Calculated properties

At the r2SCAN+rVV10 level, the reaction O-Sn(NMe2)3* + H2O → O-Sn(NMe2)2(OH)* + HNMe2 (co-reactant's ligand exchange; following O-H* + Sn(NMe2)4 → O-Sn(NMe2)3* + HNMe2; the grafted Sn is bonded to one O of the surface) on α-cristobalite SiO2(101) with 4.9 single silanols per nm² (1.63 nm² cell) (remark: this method missed its lab check on barriers; a barrierless path may exist; a lower path may exist) shows an activation energy from the adsorbed state of 0.17 eV, a transition-state energy relative to the separated reactants of -0.62 eV, a backward barrier from the adsorbed products of 0.29 eV and an overall activation energy, largest rise from any state to a later one, with desorption included of 0.80 eV. At the HSE06-D3(BJ)//r2SCAN+rVV10 level, the reaction H* + H* → H2(g) (recombinative desorption) at the two atoms of one dimer (Si-H and Si-H) on otherwise clean Si(001)-2×1 with one Ge atom at the nearest like top-layer site not bonded to the site (cell cross-section 2.36 nm² parallel to the surface) (remark: r2SCAN+rVV10 missed its lab check on barriers) shows an E_a of 2.43 eV and a backward barrier from the adsorbed products of 0.51 eV. At the r2SCAN+rVV10 level, the etch step Cl2(g) → Cl (on a further Si) + Cl (on a further Si), with the surface's Si-Si and Si-Si and Si-H parted (the first reaction of Cl2 near the Si-Si back bond of (*Si)2SiCl2; once the site has reacted with 1 HCl) on Si(111) with every top Si atom bearing a single H (simulation cell with a 1.15 nm² cross-section parallel to the surface) (remark: this method missed its lab check on barriers; another bond may react more easily) shows an activation energy from the adsorbed state of 0.64 eV, a transition-state energy relative to the separated reactants of 0.39 eV, a reverse barrier of 1.40 eV and a highest overall barrier between any state and a later state on the energy profile of 0.64 eV. According to RPBE//r2SCAN+rVV10, the reaction O-SiMe3* + TiCl4 → O-TiCl3* + SiMe3Cl (inhibitor's displacement; following O-H* + SiMe3(NMe2) → O-SiMe3* + HNMe2; the grafted Si is bonded to one O of the surface) on hydroxyl-covered α-Al2O3(0001) surface bearing 15.3 bridging OH groups nm⁻² (cell cross-section 1.37 nm² parallel to the surface) (remark: not checked against measurements; other bonds change too) has an activation energy from the adsorbed state of 0.36 eV, a transition-state energy relative to the separated reactants of 0.65 eV, a backward barrier from the adsorbed products of 1.09 eV and an overall activation energy, largest rise from any state to a later one, with desorption included of 0.65 eV. At the r2SCAN on r2SCAN+rVV10 geometries level, the reaction Si-N + NH3 → Si-NH2 + H-N of one molecule with one Si-N bond in Si3N4 (amorphous) (for the bond that gave the lowest TS in the search) (remark: barely checked against measurements; a learned potential made the glass; probably about 0.2 eV too low, to judge by coupled cluster on molecules; the attacked bond doesn't fully break) shows a reaction barrier measured from the molecule's most stable state beside the bond of 1.32 eV.